We ran r²SCAN on PtHfSi (space group No. 189) (remark: without LO-TO splitting) and found that its highest zone-center phonon frequency is 385 cm-1.

When Ni2HfLaGe2 (space group No. 164) is calculated with r²SCAN, the resistivity times mean free path, ρλ (along c) is 16.93 10⁻¹⁶ Ω m².

We ran LAK on CuPt7 (space group No. 225) and found that its calculated band gap is 0.00 eV.

When Zn4STe3 (space group Pmm2) is calculated with PBEsol (remark: without LO-TO splitting), the highest zone-center phonon frequency is 287 cm-1.

We ran MACE-MPA-0 (machine-learned potential) on Cu2GeS2Se (space group No. 44) and found that its formation energy is -0.32 eV/atom.

We ran HSEsol on 10H-SiC (space group P3m1) and found that its calculated band gap is 2.85 eV. In the lab, SiC (4H, P63mc) shows a band gap of 3.27 eV.

When ZnSrO2 (space group No. 166) (biaxial ε∥ = +1%, (10-10) plane) is calculated with r2SCAN+D4 (remark: without LO-TO splitting), the highest zone-center phonon frequency is 762 cm-1.

We ran optB88-vdW on Ta3As5 (space group Cmcm) (remark: doubtful: this method may have relaxed the cell to another structure than the given one) and found that its volume is 21.5 Å³/atom.